DFT results

Compound  Symmetry  System  Method  Remark  Result
4H-silicon carbide  -  phosphorus–carbon defect pair (P<sub>Si</sub>–C<sub>Si</sub>), kk configuration on Si sites, total magnetic moment 1 μ_B for q = 0 and 0 μ_B for q = -1  HSE06 + one-dimensional multiphonon theory  one charge is never the lowest (negative U); such values missed their lab check badly, and real capture can be far faster  σ<sub>n</sub>(T = 300 K) for direct multiphonon capture of an electron at a defect of charge 0 1.9e-15 cm²; σ<sub>n</sub>(T = 150 K) for direct multiphonon capture of an electron at a defect of charge 0 2.2e-15 cm²; σ<sub>n</sub>(T = 450 K) for direct multiphonon capture of an electron at a defect of charge 0 1.9e-15 cm²; nonradiative electron capture coefficient at room temperature, direct multiphonon emission, for a center initially in charge state 0 3.8e-08 cm³/s; E<sub>σ</sub> for electron capture near 300 K, initial charge state q = 0 0.00 eV
baddeleyite-type hafnium oxide  -  lanthanum–carbon defect pair (La<sub>Hf</sub>–C<sub>O</sub>), 3-fold Hf-coordinated O site, mean distance 2.08 Å, total magnetic moment 1 μB for q = +2 and 2 μB for q = +1, metastable configuration for q = +2  DD-r2SCAN + one-dimensional multiphonon theory with HSE06 coupling  it has rearranged away from the named sites; one charge is never the lowest (negative U); the host also self-traps holes; from an extrapolated curve; other routes probably dominate; such values missed their lab check badly, and real capture can be far faster  direct MPE hole capture cross section at room temperature (initial charge +1) 3.1e-24 cm²
gallium nitride (GaN)  -  vacancy–oxygen defect pair (V<sub>N</sub>–O<sub>N</sub>), M<sub>tot</sub> = 1 μ_B at q = +1, M<sub>tot</sub> = 0 μ_B at q = 0  DD-r2SCAN + one-dimensional multiphonon theory with HSE06 coupling  such values missed their lab check badly, and real capture can be far faster  σ<sub>n</sub>(T = 300 K) for direct multiphonon capture of an electron at a defect of charge +1 2.2e-14 cm²
diamond cubic Si  Fd-3m  Bi on Si's site next to Te on Si's site, net spin 1 μB at charge +2 and 0 μB at charge +1  HISS + one-dimensional multiphonon theory with HSE06 coupling  one charge is never the lowest (negative U); it has rearranged away from the named sites; the pair isn't bound at some charges; one vibration describes it poorly; such values missed their lab check badly, and real capture can be far faster  direct MPE hole capture cross section at room temperature (initial charge +1) 2.3e-16 cm²